Simulation summary

With DFT-PBEsol, we obtain for a (110) surface slab of Al2SbBi (~9 Å thick, outermost Bi replaced by P) a ⟨dNN⟩ of 2.524 Å, a geometric thickness (center to center of the outermost atoms) of 7.030 Å and a substituent–host NN distance in the slab of 2.358 Å.
With PET-OMat-S (machine-learned potential), we obtain for Co2Ni5Ir in I4/mmm a Voigt–Reuss–Hill shear modulus of 100.6 GPa, a Young's modulus (Voigt–Reuss–Hill average) of 257.1 GPa, a highest zone-center phonon frequency of the computed cell of 284.4 cm^-1, a VRH Poisson's ratio of 0.278, a polycrystalline longitudinal sound velocity of 5.455 km s⁻¹ and an aggregate shear-wave velocity VS of 3.027 km s⁻¹.
With DFT-HSE06, we obtain for the (1 1 0) facet of LiPdH in P4/mmm (15.6 Å thick film) a calculated energy gap of 0.00 eV.
With DFT-PBEsol, we obtain for the (0 0 1) facet of MnPd10 in C2/m (17.7 Å thick film) a surface energy γ of 2.03 J m⁻².
With DFT-r2SCAN, we obtain for the (1 0 1) facet of Hf2Cu2Ga in P4/mbm (13.2 Å thick film) a ⟨dNN⟩ of 2.523 Å, a distance between the top and bottom atomic planes of the slab of 12.31 Å and a closest atom–atom distance of 2.355 Å.
Calculations on the (010) surface of Pb3CdSeTe3 in Amm2 (22.0 Å film) with PET-OMat-S (machine-learned potential) (remark: doubtful: the cell's symmetry or starting geometry may have kept it from a lower structure) yield a surface energy γ of 0.31 J m⁻².
Calculations on Pd6Te5S in R32 with DFT-HSE06 yield an electronic DOS in a window of about ±0.4 eV centered on the Fermi energy of 0.420 states/eV per atom and an alloy formation enthalpy from the P63/mmc parent compounds PdTe and PdS of 23.60 meV per atom.
Calculations on Y replacing Ba in Ba4BiSe2 in I41/amd (1 of 16 replaced) with DFT-r2SCAN yield a cell parameter a of 10.60 Å, a unit-cell parameter c of 10.38 Å, an average distance from the dopant site to its 6 nearest neighbors of 3.292 Å and a relative change in volume per atom of -2.249 %.